Simulation summary

At the r2SCAN level, PdTb2BaO5 (P4/mbm, #127) shows an O 2p PDOS per atom integrated over occupied states of 5.0 and an O 2p-band center vs. VBM (occupied states) of -2.55 eV. At the r2SCAN level, CuLuS$_{2}$ (P3m1, No. 156) shows a m$_{e}$* of 0.75 m0.